First-principles data

r²SCAN+rVV10 gives Sr2ScO3Cl [P4/nmm, No. 129] a separation ΔE between the top valence band and the next lower band at the hole band edge of 0.00 eV, a smallest splitting between the lowest and next conduction bands near the conduction band minimum of 0.03 eV, a minimum splitting between the top two valence bands near the VBM of 0.00 eV, an energy separation between the CBM and the opposite-spin conduction band edge of 0.00 eV, a splitting between the spin-up and spin-down valence band maxima of 0.00 eV and a max(⟨me*⟩, ⟨mh*⟩) of 1.75 m_0.
DFT-r2SCAN predicts that NaNbO2 [P-6m2, No. 187] (remark: or more) has a separation ΔE between the top valence band and the next lower band at the hole band edge of 3.00 eV and a minimum splitting between the top two valence bands near the VBM of 3.00 eV.
r²SCAN+rVV10 predicts that hexagonal indium zinc sulfide [P3m1, No. 156] has a separation ΔE between the top valence band and the next lower band at the hole band edge of 0.00 eV, a smallest splitting between the lowest and next conduction bands near the conduction band minimum of 1.44 eV, a minimum splitting between the top two valence bands near the VBM of 0.00 eV and an average in-plane mh* of 0.54 m_0.
DFT-r2SCAN predicts that Lu2O2IBr [R-3m, No. 166] has a separation ΔE between the top valence band and the next lower band at the hole band edge of 0.00 eV, a smallest splitting between the lowest and next conduction bands near the conduction band minimum of 0.00 eV, a minimum splitting between the top two valence bands near the VBM of 0.00 eV and a r²SCAN mean in-plane hole mass of 0.62 m_0.
r²SCAN+rVV10 predicts that CsCrSnSe4 [Pm, No. 6] has a separation ΔE between the top valence band and the next lower band at the hole band edge of 0.08 eV, a smallest splitting between the lowest and next conduction bands near the conduction band minimum of 1.10 eV and a minimum splitting between the top two valence bands near the VBM of 0.00 eV.
DFT-r2SCAN gives Ga3Ge4P3 [Imm2] a separation ΔE between the top valence band and the next lower band at the hole band edge of 0.21 eV, a smallest splitting between the lowest and next conduction bands near the conduction band minimum of 0.11 eV, a minimum splitting between the top two valence bands near the VBM of 0.16 eV, an energy separation between the CBM and the opposite-spin conduction band edge of 0.00 eV, a splitting between the spin-up and spin-down valence band maxima of 0.00 eV and a max(⟨me*⟩, ⟨mh*⟩) of 0.23 m_0.
r²SCAN+rVV10 gives V2O5 [P4/nmm] a separation ΔE between the top valence band and the next lower band at the hole band edge of 1.24 eV, a smallest splitting between the lowest and next conduction bands near the conduction band minimum of 0.91 eV, a minimum splitting between the top two valence bands near the VBM of 0.86 eV and an average in-plane electron effective mass of 1.04 m_0.
DFT-r2SCAN predicts that Ba2Mn2OSe2F2 [I4/mmm, No. 139] has a separation ΔE between the top valence band and the next lower band at the hole band edge of 0.00 eV, a smallest splitting between the lowest and next conduction bands near the conduction band minimum of 0.00 eV and a minimum splitting between the top two valence bands near the VBM of 0.00 eV.
r²SCAN+rVV10 gives Si7AsH7 [P1] a separation ΔE between the top valence band and the next lower band at the hole band edge of 0.72 eV, a smallest splitting between the lowest and next conduction bands near the conduction band minimum of 0.53 eV and a minimum splitting between the top two valence bands near the VBM of 0.61 eV.
a calculation of effective masses (r²SCAN on HSE06's structure, without spin-orbit coupling) predicts that Ca4SnS5 [I4/mmm, No. 139] has a separation ΔE between the top valence band and the next lower band at the hole band edge of 2.90 eV, a smallest splitting between the lowest and next conduction bands near the conduction band minimum of 0.89 eV, a minimum splitting between the top two valence bands near the VBM of 2.81 eV and an average effective mass of the heavier carrier (r2SCAN) of 0.16 m_0.
DFT-r2SCAN gives MgAl2Te4 [R-3m, No. 166] a separation ΔE between the top valence band and the next lower band at the hole band edge of 0.24 eV, a smallest splitting between the lowest and next conduction bands near the conduction band minimum of 0.36 eV, a minimum splitting between the top two valence bands near the VBM of 0.00 eV and an average in-plane electron effective mass (r2SCAN) of 0.19 m_0.
DFT-r2SCAN predicts that Ac2ZnO4 [P4/nmm, No. 129] has a separation ΔE between the top valence band and the next lower band at the hole band edge of 0.00 eV, a smallest splitting between the lowest and next conduction bands near the conduction band minimum of 0.49 eV and a minimum splitting between the top two valence bands near the VBM of 0.00 eV.
r²SCAN+rVV10 gives α-zirconium(II) iodide [P21/m, No. 11] a separation ΔE between the top valence band and the next lower band at the hole band edge of 0.44 eV, a max(⟨me*⟩, ⟨mh*⟩) of 1.07 m_0 and an electron–hole directional contrast of 12.6.
DFT-r2SCAN predicts that Cs2AgAuCl6 [I4/mmm, No. 139] has a separation ΔE between the top valence band and the next lower band at the hole band edge of 1.20 eV, a smallest splitting between the lowest and next conduction bands near the conduction band minimum of 3.37 eV, a minimum splitting between the top two valence bands near the VBM of 1.07 eV and a larger of the electron and hole density-of-states effective masses (r2SCAN) of 2.39 m_0.
DFT-r2SCAN predicts that RbMnSb [P4/nmm, No. 129] has a separation ΔE between the top valence band and the next lower band at the hole band edge of 0.00 eV, a smallest splitting between the lowest and next conduction bands near the conduction band minimum of 0.00 eV and a minimum splitting between the top two valence bands near the VBM of 0.00 eV.
a calculation of effective masses (r²SCAN on HSE06's structure, without spin-orbit coupling) predicts that Ca4GeS5 [I4/mmm, No. 139] has a separation ΔE between the top valence band and the next lower band at the hole band edge of 1.80 eV, a smallest splitting between the lowest and next conduction bands near the conduction band minimum of 0.42 eV, a minimum splitting between the top two valence bands near the VBM of 1.71 eV and an average effective mass of the heavier carrier (r2SCAN) of 0.24 m_0.
r²SCAN+rVV10 predicts that Li4CuCl5 [P63mc, No. 186] has a separation ΔE between the top valence band and the next lower band at the hole band edge of 0.00 eV, a smallest splitting between the lowest and next conduction bands near the conduction band minimum of 0.00 eV, a minimum splitting between the top two valence bands near the VBM of 0.00 eV, an energy separation between the CBM and the opposite-spin conduction band edge of 0.00 eV and a splitting between the spin-up and spin-down valence band maxima of 0.00 eV.
r²SCAN+rVV10 gives dirubidium manganese tetrachloride [I4/mmm, No. 139] a separation ΔE between the top valence band and the next lower band at the hole band edge of 0.26 eV, a smallest splitting between the lowest and next conduction bands near the conduction band minimum of 0.01 eV, a minimum splitting between the top two valence bands near the VBM of 0.15 eV, an energy separation between the CBM and the opposite-spin conduction band edge of 0.00 eV and a splitting between the spin-up and spin-down valence band maxima of 0.00 eV.
DFT-r2SCAN predicts that Cs2SrTa2O7 [R-3m, No. 166] has a separation ΔE between the top valence band and the next lower band at the hole band edge of 0.18 eV, a smallest splitting between the lowest and next conduction bands near the conduction band minimum of 1.19 eV and a minimum splitting between the top two valence bands near the VBM of 0.04 eV.
r²SCAN+rVV10 gives Sn3OS2 [Cmcm, No. 63] a separation ΔE between the top valence band and the next lower band at the hole band edge of 0.82 eV, a smallest splitting between the lowest and next conduction bands near the conduction band minimum of 0.81 eV, a minimum splitting between the top two valence bands near the VBM of 0.54 eV and an average in-plane mh* of 0.24 m_0.
r²SCAN+rVV10 gives Ba2MnCd3Sb4 [P3m1, No. 156] a separation ΔE between the top valence band and the next lower band at the hole band edge of 0.09 eV, a smallest splitting between the lowest and next conduction bands near the conduction band minimum of 0.29 eV, a minimum splitting between the top two valence bands near the VBM of 0.01 eV, an energy separation between the CBM and the opposite-spin conduction band edge of 0.00 eV and a splitting between the spin-up and spin-down valence band maxima of 0.00 eV.
DFT-r2SCAN gives Cd2SiS4 [I-4, No. 82] a separation ΔE between the top valence band and the next lower band at the hole band edge of 0.67 eV, a smallest vertical energy difference between the electron band and the next band near the CB edge of 0.81 eV and a minimum splitting between the top two valence bands near the VBM of 0.32 eV.
r²SCAN+rVV10 predicts that CsMnP [P4/nmm, No. 129] has a separation ΔE between the top valence band and the next lower band at the hole band edge of 0.00 eV, a smallest splitting between the lowest and next conduction bands near the conduction band minimum of 0.02 eV and a minimum splitting between the top two valence bands near the VBM of 0.00 eV.
r²SCAN+rVV10 gives MgIn2Te3I2 [P3m1, No. 156] a separation ΔE between the top valence band and the next lower band at the hole band edge of 0.66 eV, a smallest splitting between the lowest and next conduction bands near the conduction band minimum of 0.33 eV, a minimum splitting between the top two valence bands near the VBM of 0.03 eV and an average in-plane electron effective mass of 0.40 m_0.